Within DD-PBE0, oxygen vacancy (V_O) in amorphous indium gallium oxide with In:Ga = 1:1 (180-atom supercell, sample 4, E_F at the CBM, referenced to ½O2) (remark: a learned potential made the glass; not checked against measurements) is found to have a site-minimum formation energy, charge 0 of 2.08 eV. Hf2InPd2 (P4/mbm) was studied in DFT-HSE06 (remark: not checked against measurements; the lattice has imaginary phonons at 295 K in one or more functionals), where its product of bulk resistivity and electron mean free path for current along a, with constant mean free path equals 34.9 ×10⁻¹⁶ Ω m², its product of bulk resistivity and electron mean free path for current along c, with constant mean free path equals 8.08 ×10⁻¹⁶ Ω m² and its orientation-averaged ρ₀λ figure of merit in the constant-mean-free-path approximation equals 16.6 ×10⁻¹⁶ Ω m². Within transition-state theory on optB88-vdW//r2SCAN+rVV10, the reaction MoO2Br2 → MoO2Br2* (between the inhibitors) at a full inhibitor layer of aniline (bound by aniline → C6H6N* + ½ H2; 4.5 per nm²) on bare TiN(100) (1.78 nm² cell, gas at 10 Pa) (remark: not checked against measurements; from a constrained structure, not a true saddle; its electronic state is in doubt; the top may be a constrained point on the way into the layer; with estimated vibrations) is found to have an Arrhenius activation energy of the reaction from the adsorbed state at 400 °C of 0.91 eV and a log10 of the rate constant from the adsorbed state in s⁻¹ at 400 °C of 5.3. an isolated pair of neutral Cl and Mo atoms (lowest electronic state found) was studied in scalar-relativistic r2SCAN, where its highest occupied molecular orbital energy at a separation of 0.6 Å equals -4.67 eV, its highest occupied molecular orbital energy at a separation of 0.7 Å equals -3.93 eV, its highest occupied molecular orbital energy at a separation of 0.8 Å equals -4.56 eV, its highest occupied molecular orbital energy at a separation of 0.9 Å equals -4.60 eV, its highest occupied molecular orbital energy at a separation of 1 Å equals -3.68 eV and its highest occupied molecular orbital energy at a separation of 1.1 Å equals -3.74 eV. antimony-doped Hf0.5Zr0.5O2 in the polar Pca2_1 phase, Sb on 12.5% of cation sites with compensating V_O on 3.12% of O sites (stress-free, Hf14Zr14Sb4O62 SQS supercell, one configuration) was studied in DFT-HSE06 (remark: not checked against measurements), where its theoretical band gap (counting any defect levels) equals 3.56 eV. Within dielectric-dependent range-separated hybrid r2SCAN, an adatom of Sc on free-standing monolayer 2H-WS2 (remark: such values missed their lab check) is found to have a (+2/+1) defect level above the top of the valence band of 0.60 eV, a (+2/+1) defect level below the bottom of the conduction band of 2.32 eV, an ε(+2/+1) vs. vacuum of -5.83 eV, a (+1/0) defect level above the top of the valence band of 1.96 eV, a (+1/0) defect level below the bottom of the conduction band of 0.97 eV and an ε(+1/0) vs. vacuum of -4.48 eV. Within r2SCAN ΔSCF on r2SCAN+rVV10 geometries, a C atom (bonded to 3 H and N; one of 8 alike) of intact adsorbed Ti(NMe2)4 on bare Si(100) slab with p(2×2) dimer buckling (surface coverage 0.85 nm⁻²) (remark: not checked against measurements; partly dissociated, with a bond stretched by over 18%) is found to have a C 1s binding energy shift relative to C bonded to 3 H and N in gas-phase TDMAT of -0.08 eV, an initial-state part of the C 1s shift (relative to C bonded to 3 H and N in gaseous Ti(NMe2)4) of 1.67 eV and a final-state (screening) part of the C 1s shift (relative to C bonded to 3 H and N in gaseous Ti(NMe2)4) of -1.75 eV. A surface Si atom (bonded to 2 Si and 4 Ti, and to In of the adsorbate; level with the adsorbate-free surface's top heavy atom; one of 2 alike) beside reacted InMe3 (split into C2H6In (on Si and Ti) and CH3 (on Si)) on bare C54-phase TiSi2(001) (surface coverage 0.64 nm⁻²) was studied in RPBE ΔSCF on r2SCAN+rVV10 geometries (remark: its lab check passed, but had no case like this; the thin slab distorts; the surface is metastable, as it has a lower form; other products may be lower), where its Si 2p3/2 core-level binding energy relative to E_F (calibrated against one experimental peak) equals 99.12 eV and its Si 2p3/2 binding energy shift relative to the substrate peak equals 0.04 eV.